According to r²SCAN+U, TiNi4GeO8 (#216) has a one-dimensional rms displacement of Ni atoms at 298 K of 0.063 Å, a one-dimensional rms displacement of Ti atoms at 298 K of 0.059 Å, a one-dimensional rms displacement of Ge atoms at 298 K of 0.056 Å and a one-dimensional rms displacement of O atoms at 298 K of 0.071 Å.
According to r²SCAN+U, Cs3MnO3 (P-1) (at 300 K) has a 50% thermal conductivity accumulation frequency at 100 nm grain size of 39 cm⁻¹ and a 90% thermal conductivity accumulation frequency at 100 nm grain size of 462 cm⁻¹.